Simulation summary

HSE06 on r²SCAN+rVV10 geometries gives rock salt Al0.75Sc0.25N with Mg on 8.33% of the cation sites and Hf on 8.33% of the cation sites (stress-free, one quasi-random Al28Sc12Hf4Mg4N48 cell) (remark: not checked against measurements) a highest filled level relative to the wurtzite phase's (aligned at the anions) of 0.62 eV and a lowest empty level relative to the wurtzite phase's (aligned at the anions) of -0.62 eV. HSE06 on r²SCAN+rVV10 geometries predicts that vacancy-compensated Ti-doped zinc-blende Zn₀.₆₇Mg₀.₃₃O (Ti on 4.17% and vacancies on 4.17% of cation sites) (fully relaxed, single Zn₂₈Mg₁₆Ti₂O₄₈ SQS) (remark: not checked against measurements) has a highest filled level relative to the wurtzite phase's (aligned at the anions) of 0.29 eV and a lowest empty level relative to the wurtzite phase's (aligned at the anions) of -0.20 eV. HSE06 on r²SCAN+rVV10 geometries predicts that B3-type GaN with cation-site occupancies of 8.33% Li and 16.7% Zr (fully relaxed, single Ga₃₆Zr₈Li₄N₄₈ SQS) (remark: not checked against measurements) has a highest filled level relative to the wurtzite phase's (aligned at the anions) of 0.32 eV and a lowest empty level relative to the wurtzite phase's (aligned at the anions) of -0.24 eV.